Simulation summary

With DFT (r2SCAN), we obtain for monoclinic Ga2Cu5S7 in C2, #5 a band centre from the Fermi level (filled shells, S 3p) of -3.69 eV.
With DFT (r2SCAN), we obtain for tetragonal SnMnSc2C in P4/mmm, #123 a states at the Fermi level per eV per atom of its element (Sc 3d) of 0.28, a states at the Fermi level per eV per atom of its element (Mn 3d) of 0.15, a states at the Fermi level per eV per atom of its element (Sn 5s) of 0.007, a states at the Fermi level per eV per atom of its element (Sn 5p) of 0.086 and a states at the Fermi level per eV per atom of its element (C 2p) of 0.033.
With DFT (r2SCAN), we obtain for tetragonal ScSr2O3Cl in P4/nmm, #129 a hole mass (in the ab plane) of 1.2 m_e.
With hybrid DFT (HSE06), we obtain for tetragonal FeCoMg30O32 in P4/mmm, #123 a calculated band gap of 3.2 eV.
Calculations on tetragonal GaTiZr2 in P4/mmm, #123 with DFT (r2SCAN) yield an electrons per atom (filled shells, Ga 4p) of 2.6 and a band centre from the Fermi level (filled shells, Ga 4p) of -2.23 eV.
Calculations on monoclinic Al9Pt3La2 in C2/c, #15 with DFT (r2SCAN) yield a calculated band gap with spin-orbit coupling of 0.00 eV.
Calculations on tetragonal AuIrSc2C in P4/mmm, #123 with DFT (r2SCAN) yield an electrons per atom (filled shells, C 2p) of 3.4 and a band centre from the Fermi level (filled shells, C 2p) of -4.65 eV.
With DFT (r2SCAN), we obtain for cubic TaMgSrBaO6 in F-43m, #216 a permittivity at 633 nm (ε1) of 2.3 and a permittivity at 633 nm (ε2) of 0.19.
With r2SCAN+U shifted to the HSE06 gap, we obtain for trigonal Cr2NiRbO8 in P-3, #147 a refractive index at long wavelengths of 2.20, an electronic permittivity of 4.86, a refractive index at 589 nm of 2.51, a birefringence at long wavelengths of 0.205, a birefringence at 589 nm of 0.549 and an onset of direct absorption at 1 per μm of 2.03 eV.
With r2SCAN+U, we obtain for trigonal MoMnTlO6 in P312, #149 a nearest neighbours (Mn–O) of 1.90 Å, a nearest neighbours (Mo–O) of 1.92 Å and a nearest neighbours (Tl–O) of 2.40 Å.
Calculations on tetragonal Co3Fe13 in P4/mmm, #123 with DFT (r2SCAN) yield a mean Bader charge (Fe) of 0.06 e and a mean Bader charge (Co) of -0.26 e.
With r2SCAN+rVV10, we obtain for rhombohedral Sc7Cs2CCl18 in R-3, #148 a magnetisation of 0.017 T and a spin polarisation at Fermi level of 99 %.
Calculations on YbNiC2 in Amm2 with DFT (r2SCAN) yield a resistivity times mean free path along worst axis of 39.2 ×10⁻¹⁶ Ω m² and a spin polarisation of current of 32 %.
Calculations on Cr2AlC in R3m with DFT (r2SCAN) yield an interband ε2 (0.5 eV) of 31, an interband ε2 (0.75 eV) of 23, an interband ε2 (1 eV) of 22, an interband ε2 (1.25 eV) of 23, an interband ε2 (1.5 eV) of 25 and an interband ε2 (2 eV) of 19.
Calculations on Tl3Pu2O7 in Cmmm with r2SCAN+rVV10 yield an energy of formation of -2.1 eV per atom.
Calculations on monoclinic C9H5AsS2 in P2_1/c, #14 with r2SCAN+rVV10 shifted to the HSE06 gap yield a refractive index at long wavelengths of 2.15, an electronic permittivity of 4.63, a refractive index at 589 nm of 2.45, a birefringence at long wavelengths of 0.614, a birefringence at 589 nm of 0.707 and an onset of direct absorption at 1 per μm of 2.31 eV.
With r2SCAN+U, we obtain for monoclinic MoInCa2O6 in C2/m, #12 a quadrupole coupling size (In) of 172 MHz, a highest NQR line (In) of 28.6 MHz, a field gradient Vzz (Mo) of 6.43 ×10²¹ V/m², a field gradient's asymmetry (Mo) of 0.23, a quadrupole coupling size (Mo) of 3.42 MHz and a highest NQR line (Mo) of 1.02 MHz.
Calculations on tetragonal ordered Sr0.5Ca0.5 in P4/mmm, #123 with DFT (r2SCAN) yield a quadrupole coupling size (Ca) of 0.098 MHz and a highest NQR line (Ca) of 0.021 MHz.
Calculations on orthorhombic Bi4Ba3 in Cmcm, #63 with hybrid DFT (HSE06) yield a calculated band gap with spin-orbit coupling of 0.00 eV.
With DFT (r2SCAN), we obtain for tetragonal GaPdIrHf in I-4m2, #119 a volume of 16 Å³ per atom.
With r2SCAN+U, we obtain for MnHfV2O6 in P1 an energy above hull of 80 meV/atom, a density of 6.48 g/cm³ and a formation energy with spin-orbit coupling of -2.782 eV/atom.
With r2SCAN+U, we obtain for orthorhombic CoNa2F4 in Pbam, #55 a calculated least direct gap of 3.92 eV.
With r2SCAN+rVV10, we obtain for trigonal YPbCsI6 in P312, #149 a mean Bader charge (Cs) of 0.84 e, a mean Bader charge (Pb) of 1.03 e, a mean Bader charge (Y) of 1.99 e and a mean Bader charge (I) of -0.64 e.
With hybrid DFT (HSE06), we obtain for trigonal MgTlCsBr6 in P312, #149 a calculated least direct gap of 2.78 eV, a calculated band gap with spin-orbit coupling of 2.64 eV and a calculated least direct gap with spin-orbit coupling of 2.64 eV.